Calculated properties

Hg6SSe2Te3 (P3m1)
functional: DFT (PBEsol)
formation energy: -0.15 eV per atom

CaMoB4 (P6/mmm)
functional: HSE06 hybrid DFT
formation energy: -0.34 eV per atom

CsMgZn3Bi3 (Pmm2)
functional: DFT-LDA
remark: doubtful: it includes the strain energy of another functional's geometry
formation energy: -0.09 eV per atom

Rb3K3Te2F2 (Fmmm)
functional: DFT-LDA
formation energy: -1.82 eV per atom

InGa4AsP4 (R3m)
functional: PET-OMat-S (machine-learned potential)
formation energy: -0.34 eV per atom

MgIr2ZnGa2 (P-3m1)
functional: BEEF-vdW
formation energy: -0.33 eV per atom

ordered HgSe0.125Te0.875 (P-4m2)
functional: DFT (PBEsol)
formation energy: -0.15 eV per atom

Sn2Se5 (C2/m)
functional: HSE06 hybrid DFT
formation energy: -0.12 eV per atom

Cs2HgGeCl6 (Fm-3m)
functional: DFT (PBEsol)
formation energy: -1.32 eV per atom

HfV2S3Se3 (P3m1)
functional: HSE06+D3(BJ)
remark: doubtful: it includes the strain energy of another functional's geometry
formation energy: -1.16 eV per atom

SrMgZn2Ga2 (P-3m1)
functional: PET-OMAD-S (machine-learned potential)
formation energy: -0.31 eV per atom

NbV2Si6 (C222)
functional: N12
formation energy: -0.77 eV per atom

InGa4Al2As7 (R3m)
functional: PET-OMat-S (machine-learned potential)
formation energy: -0.35 eV per atom

YCoAl5 (P4/mmm)
functional: DFT (PBEsol)
formation energy: -0.48 eV per atom

Sn5Ge4Si3 (P3m1)
functional: PET-OMat-S (machine-learned potential)
formation energy: 0.13 eV per atom

Ca2YAuO6 (Fm-3m)
functional: DFT-LDA
formation energy: -2.33 eV per atom

Ba4Tl3InAs4 (Cm)
functional: DFT (PBEsol)
formation energy: -0.74 eV per atom

TaWS4 (P-6m2)
functional: vdW-DF-cx
formation energy: -1.14 eV per atom

Ga4Cd (C2/m)
functional: DFT (PBEsol)
formation energy: 0.06 eV per atom

Ti2Au2In3Ga (Fmmm)
functional: HSE06 hybrid DFT
formation energy: -0.26 eV per atom

BaBi2S3O3 (Cm)
functional: SevenNet-0 (machine-learned potential)
formation energy: -0.82 eV per atom

Ti2IrSi3 (P4/mmm)
functional: TM
formation energy: -0.63 eV per atom

yavapaiite-type BaGeP2O8 (C2/m)
functional: WC
remark: doubtful: it includes the strain energy of another functional's geometry
formation energy: -2.37 eV per atom

InTaO4 (I41/a)
functional: DFT (PBEsol)
formation energy: -2.32 eV per atom

YTi2Al6 (P6/mmm)
functional: MS-B86bl
formation energy: -0.31 eV per atom

TiZn5 (Cmmm)
functional: DFT-LDA
remark: doubtful: it includes the strain energy of another functional's geometry
formation energy: -0.13 eV per atom

Rb2AgBr3Cl (Amm2)
functional: MACE-MPA-0 (machine-learned potential)
formation energy: -1.32 eV per atom

BaLa2Ag (P4mm)
functional: PET-MAD-S 1.6 (machine-learned potential)
formation energy: -0.10 eV per atom

AuGaSSe (R3m)
functional: rVV10
formation energy: -0.13 eV per atom

Ba2ScBiO6 (R-3)
functional: DFT-LDA
remark: doubtful: it includes the strain energy of another functional's geometry
formation energy: -2.85 eV per atom

ordered W0.75Mo0.25N (Pm)
functional: HSE06 hybrid DFT
remark: doubtful: it includes the strain energy of another functional's geometry
formation energy: 0.04 eV per atom

TiTe (P-6m2)
functional: r2SCAN meta-GGA
formation energy: -0.72 eV per atom